Relaxed structures from a DFT study of MgCp2 adsorbed on 4H-SiC(0001), with one H on each top Si atom

They can include metastable forms and reference structures, such as a clean host or a free molecule. Learned potentials proposed many of the starting structures, and made any amorphous part.

A slab (C58H34MgSi48), relaxed in r2SCAN+rVV10 with the first 36 atoms held:
141
Lattice="10.6518 0 0 -5.3259 9.2248 0 0 0 32" pbc="T T F"
H 0 0 5
H 5.326 0 5
H 2.663 1.537 5
H 7.989 1.537 5
H 0 3.075 5
H 5.326 3.075 5
H -2.663 4.612 5
H 2.663 4.612 5
H 0 6.15 5
H 5.326 6.15 5
H -2.663 7.687 5
H 2.663 7.687 5
C 0 0 6.098
C 5.326 0 6.098
C 2.663 1.537 6.098
C 7.989 1.537 6.098
C 0 3.075 6.098
C 5.326 3.075 6.098
C -2.663 4.612 6.098
C 2.663 4.612 6.098
C 0 6.15 6.098
C 5.326 6.15 6.098
C -2.663 7.687 6.098
C 2.663 7.687 6.098
Si 3.551 0 6.729
Si 8.877 0 6.729
Si 0.888 1.537 6.729
Si 6.213 1.537 6.729
Si -1.775 3.075 6.729
Si 3.551 3.075 6.729
Si 0.888 4.612 6.729
Si 6.213 4.612 6.729
Si -1.775 6.15 6.729
Si 3.551 6.15 6.729
Si -4.438 7.687 6.729
Si 0.888 7.687 6.729
C 3.551 -0.001 8.617
C 8.877 0 8.617
C 0.888 1.537 8.617
C 6.214 1.537 8.617
C -1.775 3.074 8.617
C 3.551 3.075 8.617
C 0.888 4.612 8.617
C 6.214 4.612 8.617
C -1.775 6.149 8.617
C 3.551 6.15 8.617
C -4.438 7.687 8.617
C 0.888 7.687 8.617
Si 0 0 9.246
Si 5.326 -0.001 9.246
Si 2.663 1.537 9.245
Si 7.989 1.537 9.246
Si 0 3.075 9.245
Si 5.326 3.075 9.246
Si -2.663 4.612 9.246
Si 2.663 4.612 9.246
Si 0 6.15 9.246
Si 5.326 6.15 9.246
Si -2.663 7.687 9.246
Si 2.663 7.687 9.246
C 0 0 11.13
C 5.326 0 11.13
C 2.663 1.537 11.129
C 7.989 1.537 11.129
C 0 3.075 11.128
C 5.326 3.075 11.129
C -2.663 4.612 11.129
C 2.663 4.612 11.129
C 0 6.15 11.129
C 5.326 6.15 11.13
C -2.663 7.687 11.129
C 2.663 7.687 11.13
Si 1.776 0 11.762
Si 7.101 0 11.765
Si -0.888 1.538 11.764
Si 4.438 1.537 11.763
Si 1.775 3.074 11.763
Si 7.101 3.074 11.763
Si -0.887 4.612 11.763
Si 4.438 4.612 11.763
Si -3.55 6.149 11.763
Si 1.775 6.149 11.764
Si -0.887 7.687 11.764
Si 4.439 7.687 11.765
C 1.776 0 13.654
C 7.101 0 13.657
C -0.888 1.538 13.655
C 4.438 1.537 13.656
C 1.775 3.074 13.655
C 7.101 3.074 13.655
C -0.887 4.612 13.654
C 4.438 4.613 13.655
C -3.55 6.15 13.655
C 1.775 6.149 13.656
C -0.888 7.687 13.657
C 4.439 7.687 13.659
Si 0.001 0.002 14.27
Si 5.326 0 14.274
Si 2.663 1.537 14.272
Si 7.989 1.537 14.275
Si 0 3.075 14.274
Si 5.326 3.075 14.27
Si -2.662 4.612 14.27
Si 2.663 4.612 14.27
Si 0 6.149 14.274
Si 5.327 6.149 14.274
Si -2.664 7.688 14.27
Si 2.662 7.687 14.274
H 0.009 0.011 15.76
H 5.326 0.001 15.765
H 2.662 1.536 15.762
H 7.989 1.538 15.766
H -0.001 3.075 15.764
H 5.319 3.075 15.76
H -2.656 4.609 15.758
H 2.663 4.607 15.761
H -0.001 6.148 15.765
H 5.33 6.144 15.767
H -2.667 7.693 15.761
H 2.656 7.684 15.764
H 4.468 8.01 17.497
H 6.627 3.821 17.662
H -2.6 6.107 17.686
H 3.04 5.764 17.887
C 6.937 4.369 18.54
C 4.22 7.572 18.452
C -2.963 5.573 18.552
C 3.469 6.386 18.658
Mg 5.611 6.025 19.488
C 4.574 8.094 19.722
C 6.684 3.997 19.885
C -2.753 5.943 19.905
H 5.135 8.998 19.903
C 3.36 6.175 20.056
H 6.147 3.117 20.208
H -2.204 6.809 20.247
H 2.835 5.362 20.534
C 7.278 4.97 20.727
C 4.043 7.229 20.713
H 7.268 4.964 21.807
H 4.134 7.357 21.782

A slab (C58H34MgSi48), relaxed in r2SCAN+rVV10 with the first 36 atoms held:
141
Lattice="10.6518 0 0 -5.3259 9.2248 0 0 0 32" pbc="T T F"
H 0 0 5
H 5.326 0 5
H 2.663 1.537 5
H 7.989 1.537 5
H 0 3.075 5
H 5.326 3.075 5
H -2.663 4.612 5
H 2.663 4.612 5
H 0 6.15 5
H 5.326 6.15 5
H -2.663 7.687 5
H 2.663 7.687 5
C 0 0 6.098
C 5.326 0 6.098
C 2.663 1.537 6.098
C 7.989 1.537 6.098
C 0 3.075 6.098
C 5.326 3.075 6.098
C -2.663 4.612 6.098
C 2.663 4.612 6.098
C 0 6.15 6.098
C 5.326 6.15 6.098
C -2.663 7.687 6.098
C 2.663 7.687 6.098
Si 3.551 0 6.729
Si 8.877 0 6.729
Si 0.888 1.537 6.729
Si 6.213 1.537 6.729
Si -1.775 3.075 6.729
Si 3.551 3.075 6.729
Si 0.888 4.612 6.729
Si 6.213 4.612 6.729
Si -1.775 6.15 6.729
Si 3.551 6.15 6.729
Si -4.438 7.687 6.729
Si 0.888 7.687 6.729
C 3.551 0 8.617
C 8.877 0 8.617
C 0.888 1.537 8.617
C 6.214 1.538 8.617
C -1.775 3.075 8.617
C 3.551 3.075 8.617
C 0.888 4.612 8.617
C 6.213 4.612 8.617
C -1.775 6.15 8.617
C 3.551 6.15 8.617
C -4.438 7.687 8.617
C 0.888 7.687 8.617
Si 0 0 9.246
Si 5.326 0 9.245
Si 2.663 1.537 9.246
Si 7.989 1.537 9.246
Si 0 3.075 9.246
Si 5.326 3.075 9.246
Si -2.663 4.612 9.246
Si 2.663 4.612 9.246
Si 0 6.149 9.245
Si 5.326 6.15 9.246
Si -2.663 7.687 9.245
Si 2.663 7.687 9.246
C 0 0 11.13
C 5.327 0 11.128
C 2.663 1.538 11.13
C 7.989 1.537 11.13
C 0 3.074 11.13
C 5.326 3.075 11.13
C -2.663 4.612 11.129
C 2.663 4.612 11.129
C 0 6.149 11.128
C 5.326 6.15 11.13
C -2.663 7.687 11.128
C 2.663 7.688 11.13
Si 1.776 0 11.764
Si 7.101 0 11.765
Si -0.887 1.537 11.766
Si 4.439 1.537 11.764
Si 1.775 3.075 11.764
Si 7.102 3.075 11.765
Si -0.888 4.612 11.763
Si 4.438 4.612 11.764
Si -3.551 6.149 11.763
Si 1.776 6.15 11.763
Si -0.887 7.688 11.761
Si 4.438 7.687 11.765
C 1.776 0 13.657
C 7.101 0 13.658
C -0.887 1.537 13.658
C 4.439 1.537 13.657
C 1.775 3.075 13.656
C 7.102 3.075 13.658
C -0.888 4.612 13.655
C 4.438 4.612 13.657
C -3.551 6.15 13.655
C 1.776 6.15 13.654
C -0.887 7.688 13.65
C 4.438 7.687 13.657
Si 0.001 -0.001 14.278
Si 2.663 1.538 14.272
Si 7.99 1.537 14.275
Si 0 3.075 14.274
Si 5.326 3.075 14.274
Si -2.662 4.613 14.272
Si 2.662 4.613 14.276
Si 5.326 6.149 14.271
Si 0 6.151 14.266
Si -2.66 7.687 14.268
Si 2.663 7.686 14.273
Si -0.001 9.223 14.272
H 2.664 1.541 15.762
H 7.988 1.538 15.766
H 0.001 3.076 15.765
H 5.326 3.074 15.765
H -2.663 4.617 15.764
H 2.659 4.615 15.766
H 5.323 6.146 15.761
H -0.003 6.157 15.753
H -2.65 7.681 15.757
H 2.661 7.685 15.765
H -5.321 9.222 15.768
H -0.007 9.218 15.764
H -0.695 4.819 17.614
H 2.764 0.016 17.69
H 6.569 7.018 17.653
H 0.829 7.034 17.798
C -0.392 5.311 18.527
C -3.719 7.526 18.534
C 0.41 6.478 18.624
C -2.917 8.696 18.554
Mg -1.682 6.976 19.508
C -0.712 4.888 19.842
C -3.975 7.147 19.876
C -2.678 9.04 19.908
C 0.583 6.775 20
H -1.299 4.019 20.103
H 6.084 6.303 20.194
H 3.215 0.667 20.256
H 1.156 7.598 20.403
C -3.331 8.083 20.725
C -0.11 5.793 20.752
H -0.161 5.737 21.829
H -3.345 8.075 21.805

A slab (C58H34MgSi48), relaxed in r2SCAN+rVV10 with the first 36 atoms held:
141
Lattice="10.6518 0 0 -5.3259 9.2248 0 0 0 32" pbc="T T F"
H 0 0 5
H 5.326 0 5
H 2.663 1.537 5
H 7.989 1.537 5
H 0 3.075 5
H 5.326 3.075 5
H -2.663 4.612 5
H 2.663 4.612 5
H 0 6.15 5
H 5.326 6.15 5
H -2.663 7.687 5
H 2.663 7.687 5
C 0 0 6.098
C 5.326 0 6.098
C 2.663 1.537 6.098
C 7.989 1.537 6.098
C 0 3.075 6.098
C 5.326 3.075 6.098
C -2.663 4.612 6.098
C 2.663 4.612 6.098
C 0 6.15 6.098
C 5.326 6.15 6.098
C -2.663 7.687 6.098
C 2.663 7.687 6.098
Si 3.551 0 6.729
Si 8.877 0 6.729
Si 0.888 1.537 6.729
Si 6.213 1.537 6.729
Si -1.775 3.075 6.729
Si 3.551 3.075 6.729
Si 0.888 4.612 6.729
Si 6.213 4.612 6.729
Si -1.775 6.15 6.729
Si 3.551 6.15 6.729
Si -4.438 7.687 6.729
Si 0.888 7.687 6.729
C 3.551 0 8.617
C 8.877 0 8.617
C 0.888 1.537 8.617
C 6.214 1.537 8.617
C -1.775 3.075 8.617
C 3.551 3.075 8.617
C 0.888 4.612 8.617
C 6.214 4.612 8.617
C -1.775 6.15 8.617
C 3.551 6.15 8.617
C -4.438 7.687 8.617
C 0.888 7.687 8.617
Si 0 0 9.245
Si 5.326 0 9.246
Si 2.663 1.537 9.246
Si 7.989 1.537 9.246
Si 0 3.075 9.246
Si 5.326 3.075 9.246
Si -2.663 4.612 9.246
Si 2.663 4.612 9.246
Si 0 6.15 9.246
Si 5.326 6.149 9.246
Si -2.663 7.687 9.246
Si 2.663 7.687 9.246
C 0 0 11.129
C 5.326 0 11.13
C 2.663 1.537 11.13
C 7.989 1.537 11.129
C 0 3.075 11.129
C 5.326 3.074 11.129
C -2.663 4.612 11.129
C 2.663 4.612 11.129
C 0 6.149 11.13
C 5.326 6.149 11.129
C -2.663 7.687 11.129
C 2.663 7.687 11.129
Si 1.775 0 11.764
Si 7.101 -0.001 11.764
Si -0.888 1.537 11.762
Si 4.438 1.537 11.765
Si 1.775 3.075 11.764
Si 7.101 3.075 11.764
Si -0.888 4.612 11.765
Si 4.438 4.612 11.763
Si -3.55 6.149 11.764
Si 1.775 6.149 11.764
Si -0.888 7.687 11.764
Si 4.439 7.687 11.762
C 1.775 0 13.657
C -0.888 1.538 13.653
C 4.438 1.537 13.657
C 1.775 3.075 13.658
C 7.101 3.075 13.655
C -0.888 4.612 13.658
C 4.438 4.611 13.655
C -3.55 6.149 13.655
C 1.775 6.149 13.656
C -0.888 7.687 13.656
C 4.439 7.687 13.654
C 1.776 9.224 13.657
Si 5.326 -0.001 14.273
Si 10.65 0 14.271
Si 2.663 1.537 14.274
Si 7.989 1.539 14.27
Si -0.001 3.074 14.272
Si 5.327 3.075 14.276
Si 2.664 4.612 14.272
Si 7.988 4.612 14.276
Si 0 6.149 14.274
Si 5.326 6.149 14.269
Si -2.663 7.686 14.272
Si 2.665 7.686 14.271
H 10.644 0.005 15.762
H 2.662 1.535 15.765
H 7.989 1.544 15.757
H -0.002 3.071 15.764
H 5.327 3.076 15.766
H 2.665 4.614 15.764
H 7.987 4.611 15.766
H 5.327 6.145 15.757
H 0.003 6.152 15.765
H -2.662 7.686 15.763
H 2.671 7.68 15.763
H -0.003 9.223 15.763
H 7.152 0.024 17.501
H 6.147 7.632 17.518
H 9.161 1.78 17.866
H 4.138 5.873 17.866
C 7.555 0.342 18.451
C 5.737 7.314 18.465
C 8.613 1.268 18.644
C 4.678 6.387 18.649
Mg 3.978 8.44 19.484
C 6.178 7.734 19.745
C 1.777 9.146 19.728
H -3.671 8.431 19.941
H 0.972 8.451 19.918
C 8.813 1.419 20.039
C 4.466 6.236 20.043
H -1.113 2.066 20.509
H 3.737 5.589 20.507
C 7.88 0.588 20.709
C 5.394 7.068 20.72
H 7.771 0.489 21.779
H 5.493 7.167 21.791
